chalcopyrite silver aluminium sulfide (space group I4̄2d), Ti dopant on an Al site, 1 in every 8 substituted by MACE-MPA-0+D3(BJ) (machine-learned potential) → substitution energy -0.05 eV